## Rb2V(PO4)2 (P-1)
r2SCAN+U results
density: 3.38 g/cm³
energy above competing phases: 35 meV/atom

## Os4ZnGa6Si (P2)
r2SCAN results
energy of formation: -0.19 eV per atom